Crystal & Symmetry & Case & Theory & Remark & CBM effective mass [m0] & lab value \\
\hline
Hg2 S6 Se1 Te1 Zn6 & Imm2, no. 44 & -0.8% equibiaxial strain in (001) & GGA-PBEsol & - & 0.09 & - \\
MgGeO3 & P21/m & -3% uniaxial strain along [010] & r²SCAN & - & 0.39 & - \\
Cd3Zn2S2Te3 & Imm2 & - & r²SCAN & - & 0.11 & - \\
Cd1 S1 Se2 Te3 Zn5 & Pm, no. 6 & keeping the MgZn$_{5}$STe$_{3}$Se$_{2}$ lattice & LDA & - & 0.08 & - \\
Al2 Be8 Co1 Ir1 & P-4m2, no. 115 & +0.5% strain applied along the [100] axis & LAK & doubtful & 0.38 & - \\
B1 I3 & P6$_{3}$/m, no. 176 & - & r²SCAN & doubtful & 2.02 & - \\
XeF2 & I4/mmm & +0.75% uniaxial strain along [001] & mBEEF & - & 1.75 & - \\
Cs3 Nb1 O4 & I-42m, no. 121 & keeping the Rb$_{3}$NbO$_{4}$ lattice & r²SCAN & - & 0.48 & - \\
C$_{2}$H$_{2}$N$_{6}$O$_{4}$ & P2$_{1}$/c, no. 14 & pressure: 2 GPa & r²SCAN+rVV10 & doubtful & 5.92 & - \\
AlCuS2 & R-3m & on the lattice of ScCuS2 & mBEEF & - & 0.42 & unstrained AlCuS2 (I-42d): electron mass = 0.12 m_e (single crystal, exciton reflectivity analysis) \\
C20H10N2 & P-1 & at 4.5 GPa & non-SCC DFTB+LJ (tight binding) & doubtful & 8.28 & - \\
Ba2Cd4Si3GeO14 & Pm & - & GGA-PBEsol & - & 0.42 & - \\